At the PBEsol on rescaled RPBE geometries level, N trapped at a vacancy in Co (space group Fm-3m) (ferromagnetic, N next to 5 Co) (remark: not checked against measurements) shows a binding energy of interstitial N to the vacancy (positive if they attract, without zero-point energy) of 0.42 eV and a binding energy of interstitial N to the vacancy (positive if they attract, with zero-point energy from RPBE) of 0.42 eV.
According to RPBE on rescaled r2SCAN geometries, one N atom captured by the Ru monovacancy in Ru2Al3 (space group I4/mmm, No. 139) (N coordinated by 5 Al) (remark: not checked against measurements) has a binding energy of interstitial N to the vacancy (positive if they attract, without zero-point energy) of 1.13 eV and a binding energy of interstitial N to the vacancy (positive if they attract, with zero-point energy from r2SCAN) of 1.13 eV.
At the r2SCAN+rVV10 on rescaled r2SCAN geometries level, N trapped at a vacancy of Al in RuAl (space group Pm-3m) (N next to 1 Al and 4 Ru, one Ru atom moved from its own site to a site of Al) (remark: not checked against measurements; the lone vacancy reconstructs, with one Ru atom moved from its own site to a site of Al) shows a binding energy of interstitial N to the vacancy (positive if they attract, without zero-point energy) of 0.51 eV and a binding energy of interstitial N to the vacancy (positive if they attract, with zero-point energy from r2SCAN) of 0.51 eV.
At the r2SCAN+rVV10 on rescaled r2SCAN geometries level, N bound to a monovacancy in W (wolfram) (space group Im-3m, No. 229) (N coordinated by 5 W) (remark: not checked against measurements) shows a binding energy of interstitial N to the vacancy (positive if they attract, without zero-point energy) of 2.69 eV and a binding energy of interstitial N to the vacancy (positive if they attract, with zero-point energy from r2SCAN) of 2.70 eV.
According to PBEsol on rescaled r2SCAN geometries, one N atom captured by the Ni monovacancy in Ni3Si (trinickel silicide) (space group Pm-3m, No. 221) (N coordinated by 5 Ni) (remark: not checked against measurements) has a binding energy of interstitial N to the vacancy (positive if they attract, without zero-point energy) of 0.85 eV and a binding energy of interstitial N to the vacancy (positive if they attract, with zero-point energy from r2SCAN) of 0.86 eV.
At the r2SCAN+rVV10 on rescaled r2SCAN geometries level, one N atom captured by the Os monovacancy in OsAl (space group Pm-3m, No. 221) (N with 2 Al and 3 Os neighbors) (remark: not checked against measurements) shows a binding energy of interstitial N to the vacancy (positive if they attract, without zero-point energy) of 0.65 eV and a binding energy of interstitial N to the vacancy (positive if they attract, with zero-point energy from r2SCAN) of 0.65 eV.
At the r²SCAN level, N trapped at a vacancy of Ta in TaC (space group Fm-3m) (N next to 5 Ta, host C displaced off the lattice sites) (remark: not checked against measurements) shows a binding energy of interstitial N to the vacancy (positive if they attract, without zero-point energy) of 2.65 eV and a binding energy of interstitial N to the vacancy (positive if they attract, with zero-point energy) of 2.70 eV.
At the RPBE on rescaled r2SCAN geometries level, one N atom captured by the Ir monovacancy in IrAl (space group Pm-3m, No. 221) (N with 4 Al and 1 Ir neighbors) (remark: not checked against measurements; the real crystal is probably full of vacancies, unlike this ideal one) shows a binding energy of interstitial N to the vacancy (positive if they attract, without zero-point energy) of 2.18 eV and a binding energy of interstitial N to the vacancy (positive if they attract, with zero-point energy from r2SCAN) of 2.19 eV.